Calculated properties

Task: estimate the r2SCAN result for tetragonal Mo2Ag2Cu (I4mm) (under 12 GPa).
Answer: ΔV/V -5.672 %

Task: estimate the r2SCAN result for tetragonal Mg4ZnO5 (I4/mmm) (under 3 GPa).
Answer: ΔV/V -1.645 %

Q: What does r2SCAN give for Mg3BN3 (P63/m) (at 12 GPa)?
A: The ΔV/V is -6.877 %.

Task: estimate the r2SCAN result for rhombohedral LaFeO3 (R-3c) (at 5 GPa).
Answer: ΔV/V -3.733 %

Q: What does HSE06 give for tetragonal Ru2Ge3 (under 12 GPa)?
A: The ΔV/V is -5.382 %.

Q: What does r2SCAN give for tetragonal aluminum nitride (P42/mnm) (under 6 GPa)?
A: The ΔV/V is -2.829 %.

Q: What does HSE06+D3 give for rhombohedral CIN (R3m) (under 3 GPa)?
A: The ΔV/V is -23.32 %.

Q: What does r2SCAN give for tetragonal NbPd2Al (P4/mmm) (under 6 GPa)?
A: The ΔV/V is -2.918 %.

Task: estimate the r2SCAN+D3(BJ) result for 2H-tungsten disulphide (P63/mmc) (under 6 GPa).
Answer: ΔV/V -8.068 %

Task: estimate the HSE06 result for rhombohedral In3Al2As5 (R3m) (under 1 GPa).
Answer: ΔV/V -1.497 %

Task: estimate the r2SCAN result for rhombohedral GeSi8C (R3m) (under 16 GPa).
Answer: ΔV/V -11.81 %

Task: estimate the r2SCAN result for trigonal ZrCo2P2 (P-3m1) (under 4.5 GPa).
Answer: ΔV/V -2.268 %

Task: estimate the r2SCAN+D3(BJ) result for tetradymite-type Sb2SeTe2 (under 3 GPa).
Answer: ΔV/V -7.030 %

Task: estimate the r2SCAN result for TlInCd2F4Cl2 (I4mm) (at 4 GPa).
Answer: ΔV/V -7.417 %

Task: estimate the PBEsol result for BeSO4 (I-4) (at 1.5 GPa).
Answer: ΔV/V -4.583 %

Task: estimate the r2SCAN result for rhombohedral Au3AgZn4 (R-3m) (under 20 GPa).
Answer: ΔV/V -10.89 %

Q: What does PBEsol give for ScInN2 (R-3m) (at 8 GPa)?
A: The ΔV/V is -3.681 %.

Q: What does r2SCAN give for tetragonal In3P2Sb (I-4m2) (under 2 GPa)?
A: The ΔV/V is -3.142 %.

Q: What does r2SCAN give for tetragonal Nb5Mo3 (P4/mmm) (under 1.5 GPa)?
A: The ΔV/V is -0.699 %.

Task: estimate the r2SCAN result for rhombohedral In4GaP3Sb2 (R3m) (under 2 GPa).
Answer: ΔV/V -3.292 %

Task: estimate the r2SCAN result for Tl2CdZnF6 (P4/mmm) (at 4 GPa).
Answer: ΔV/V -4.643 %

Task: estimate the r2SCAN result for rhombohedral Sn3Ge2SiN8 (R3m) (under 6 GPa).
Answer: ΔV/V -2.514 %

Task: estimate the r2SCAN result for ScInW2O8 (P-3m1) (at 2 GPa).
Answer: ΔV/V -4.860 %

Q: What does r2SCAN+D3(BJ) give for tetragonal fluorine (I4/m) (under 2 GPa) (remark: doubtful)?
A: The ΔV/V is -16.96 %.

Task: estimate the r2SCAN result for tetragonal Cu2ZnPbSe4 (I-4) (under 4 GPa).
Answer: ΔV/V -5.685 %

Q: What does r2SCAN give for tetragonal K2CdSnS4 (I-42m) (under 6 GPa)?
A: The ΔV/V is -14.43 %.

Q: What does r2SCAN give for tetragonal CsMg4PAs2 (P4/mmm) (under 1.5 GPa)?
A: The ΔV/V is -4.472 %.

Task: estimate the r2SCAN result for trigonal Al3As2Sb (P3m1) (under 4 GPa).
Answer: ΔV/V -5.172 %

Task: estimate the HSE06 result for CaWO4 (I41/a) (at 6 GPa).
Answer: ΔV/V -6.420 %

Task: estimate the r2SCAN result for tetragonal VPdNi2Ge2 (P4mm) (under 10 GPa).
Answer: ΔV/V -4.863 %

Q: What does r2SCAN give for CuAu-ordered copper aluminum sulfide (under 3 GPa)?
A: The ΔV/V is -3.046 %.

Task: estimate the PBEsol result for tetragonal NdInOSe2 (P4/nmm) (under 1.5 GPa).
Answer: ΔV/V -2.396 %